Calculated properties

With DFT-LDA, we obtain for tetragonal Cs2K2AuCl3 (space group P4/mmm) a bulk elastic modulus of 19 GPa.
With GGA-PBEsol, we obtain for In6P3SbAs2 (space group Cm) (remark: without LO-TO splitting) a highest Γ-point phonon frequency of 314 1/cm.
With r2SCAN meta-GGA, we obtain for monoclinic K2CdSnS4 (space group C2) (uniaxial [010] strain of +0.8%) an E_strained − E_unstrained of 0.046 meV atom⁻¹ and a uniaxial stress (tension positive) of 0.065 GPa.
Calculations on LaInTe (space group P4/nmm) with GGA-PBEsol (remark: without LO-TO splitting) yield a highest Γ-point phonon frequency of 159 1/cm.